DFT results

At the PBE level, Cs6Cu2F9 (Cm) shows a formation energy from the elements of -2.28 eV per atom.
At the r2SCAN+U level, FeNaO8Se2 (C2/m) shows a total magnetic moment per atom of 0.00 Bohr magnetons per atom.
At the DD-r2SCANH with spin-orbit coupling level, chalcopyrite GeMgP2 shows a difference between the lowest direct and fundamental band gaps (E_dir − Eg) in DD-r2SCANH of 0.00 eV.
At the r2SCAN+U level, BeMoO4 (I-4) shows a formation energy from the elements of -2.27 eV per atom.